First-principles data

near-interfacial O_i defect in an a-HfO₂/a-In₂O₃ stack, 3.1 Å into the amorphous HfO2 from interface 1, bonded to 3 Hf at charge 0, bonded to 3 Hf at charge -2 by TASK (remark: one site in one model; shallow levels aren't counted; includes a wider rearrangement of the stack; the defect moves or rebonds away from this site; its depth differs with its charge) => most stable defect charge state with the Fermi energy at the amorphous In₂O₃ valence-band edge 0.00 e, stable charge state with the Fermi level at the conduction band minimum of a-In₂O₃ -2 e